{"formula": "NaLiH2", "sg": "P4/mmm", "xc": "PBE", "enthalpy of mixing ΔH_mix from the Fm3̄m end members LiH and NaH [meV/atom]": 67.19}
{"formula": "cubic ordered Na₀.₇₅Li₀.₂₅H", "sg": "Pm3̄m, #221", "xc": "MS2", "remark": "doubtful: the cell and its end members may not have kept one structure", "enthalpy of mixing ΔH_mix from the Fm3̄m end members LiH and NaH [meV/atom]": 43.12}
{"formula": "cubic ordered Na₀.₂₅Li₀.₇₅H", "sg": "Pm3̄m, #221", "xc": "MS2", "enthalpy of mixing ΔH_mix from the Fm3̄m end members LiH and NaH [meV/atom]": 58.49}